Computed values

## I41/amd TiO₂ (anatase) as a freestanding (101) slab 4 cation layers thick, 2×1 cell, with 1 × (3 O replaced by 2 N) on each face per 39 Å² cell
r2SCAN+rVV10 results
remark: not checked against measurements
avg. bond length of surface N (CN = 3): 1.91 Å
average Bader charge on surface N atoms bonded to 3 cations: -1.38 e
avg. bond length of surface O (CN = 2): 1.83 Å
average Bader charge on surface O atoms bonded to 2 cations: -1.06 e
avg. bond length of surface O (CN = 3): 1.99 Å
average Bader charge on surface O atoms bonded to 3 cations: -1.22 e